{"formula": "Co2Cu2Al", "sg": "I4/mmm", "xc": "PET-OMat-S (machine-learned potential)", "formation enthalpy [eV/atom]": -0.07}
{"formula": "FeSi-type CoGe (0 0 1)", "case": "t_film = 4.6 Å", "xc": "PBEsol", "work function φ [eV]": 4.63}